Calculated properties

With HSE03, we obtain for Zr3FeCu in C2/m, monoclinic a computed band gap of 0.0 eV.
With HSE06, we obtain for the (001) facet of bismuth indate (BiInO3) in Pnma, orthorhombic (11.2 Å film) a computed band gap of 3.4 eV.